With DFT (PBEsol), we obtain for antifluorite dimagnesium carbide (-1.2% uniaxial strain parallel to [001]) (remark: doubtful) a hole mass (harmonic mean over directions) of 0.392 m_e.
Calculations on ordered Hf0.25Zr0.25Ti0.5O2 [C2/m, monoclinic] (biaxially strained by +1% in the (100) plane) with DFT (PBE) yield a hole mass (harmonic mean over directions) of 1.931 m_e.
Calculations on InNbO4 (indium niobate) [Cmmm, orthorhombic] (biaxially strained by +1% in the (001) plane) with DFT (LDA) yield a hole mass (harmonic mean over directions) of 1.946 m_e, an energy relative to the unstrained cell of 2.539 meV/atom and a mean in-plane stress, positive in tension of 3.254 GPa.
Calculations on PbScPBr2 [P-6m2, hexagonal] (in the ScPbPI2 lattice) with DFT (LDA) yield a hole mass (harmonic mean over directions) of 1.270 m_e.